Computed values

We ran SevenNet-0+D3(BJ) (machine-learned potential) on orthorhombic BeZn2SeTe2 (Imm2) and found that its lowest zone-center optical phonon frequency (negative if imaginary) is 44.44 1/cm.
When Pd2AgCu3 (I4/mmm) is calculated with PBEsol, the elastic modulus C33 is 187.4 GPa, the elastic modulus C44 is 106.3 GPa, the Voigt-Reuss-Hill Poisson ratio ν_VRH is 0.377, the polycrystalline longitudinal sound velocity is 4.639 km s⁻¹, the transverse sound velocity v_t of the polycrystalline aggregate is 2.060 km s⁻¹ and the Debye temperature derived from elastic moduli is 292.2 K.